Simulation summary

According to r2SCAN+rVV10, Cs3Li2Au3Se4 (P2/m) has a calculated density of 5.82 g cm⁻³ and a cohesive energy per atom of 3.25 eV atom⁻¹.
At the DFT (r2SCAN) level, Fe6NiInH2 (Fm-3m) shows a calculated density of 8.05 g cm⁻³, a formation energy ΔEcp relative to the most competing phases of 155 meV atom⁻¹, a cohesive energy per atom of 3.87 eV atom⁻¹ and an electronic density of states at the Fermi level N(EF) of 0.64 per eV per atom.